Computed values

formula, symmetry, theory, result
ZrFePt6, P4/mmm, r2SCAN, asymmetry parameter of the electric field gradient at Fe 0.25
TaMnIr2, I4/mmm, r2SCAN, asymmetry parameter of the electric field gradient at Ir 0.10; size of the Ir NMR quadrupolar coupling CQ 145 MHz; highest zero-field quadrupole resonance frequency of the Ir nuclei 72.5 MHz
HfZrAuZn, Amm2, r2SCAN, asymmetry parameter of the electric field gradient at Hf 0.55; highest zero-field quadrupole resonance frequency of the Hf nuclei 184 MHz
LaPtAu, C2/m, r2SCAN, asymmetry parameter of the electric field gradient at La 0.33; principal EFG component Vzz at the Pt site -24.4 ×10²¹ V/m²; asymmetry parameter of the electric field gradient at Pt 0.96
Pd2Ag3Au4, C2/m, r2SCAN, asymmetry parameter of the electric field gradient at Pd 0.29
FrLaHgS3, Cmcm, r2SCAN+rVV10, asymmetry parameter of the electric field gradient at Fr 0.07
HfPdAu2, Pmmn, r2SCAN, asymmetry parameter of the electric field gradient at Hf 0.84; principal EFG component Vzz at the Pd site 7.30 ×10²¹ V/m²
Ba8RhAu2Sn, P2/m, r2SCAN, asymmetry parameter of the electric field gradient at Rh 0.20; principal EFG component Vzz at the Au site 5.62 ×10²¹ V/m²; asymmetry parameter of the electric field gradient at Au 0.90; size of the Au NMR quadrupolar coupling CQ 74.3 MHz; highest zero-field quadrupole resonance frequency of the Au nuclei 41.9 MHz
WCoPt, Imm2, r2SCAN, asymmetry parameter of the electric field gradient at W 0.09
Fe4CoIr5, Pmmm, r2SCAN, asymmetry parameter of the electric field gradient at Co 0.29
SrIr6SiAs3, P-6m2, r2SCAN, asymmetry parameter of the electric field gradient at As 0.25
UPtAl, P-62m, r2SCAN, asymmetry parameter of the electric field gradient at Al 0.28
Zr2CuSi, P21/m, r2SCAN, asymmetry parameter of the electric field gradient at Cu 0.67; asymmetry parameter of the electric field gradient at Si 0.47
MoFePt6, P4/mmm, r2SCAN, asymmetry parameter of the electric field gradient at Mo 0.72; asymmetry parameter of the electric field gradient at Fe 0.13
LaIr5Si2, Immm, r2SCAN, asymmetry parameter of the electric field gradient at Si 0.37
TaNb4Pt, P21/m, r2SCAN, asymmetry parameter of the electric field gradient at Ta 0.28; principal EFG component Vzz at the Pt site 3.61 ×10²¹ V/m²; asymmetry parameter of the electric field gradient at Pt 0.28